DFT results

- K2Ge(OH)6 (space group R-3): r²SCAN mean Bader charge (K) 0.86 e, mean Bader charge (Ge) 2.55 e, mean Bader charge (O) -1.29 e, mean Bader charge (H) 0.58 e